- periodic bulk crystal of AgCl (Fm-3m), etch reaction AgCl(s) + THF(g) → AgCl(THF)(g): ωB97M-V//r2SCAN+rVV10 (remark: only r2SCAN+rVV10 has a lab check's verdict) ΔE$_{rxn}$ per atom removed (overall reaction) 1.41 eV